First-principles data

Formula; Method; Remark; Bond dissociation energy at 0 K [eV]
gas-phase dissociation SiCl2(OMe) → SiCl2 + OCH3; CCSD(T)//ωB97X-D3(BJ); not checked against measurements; 3.06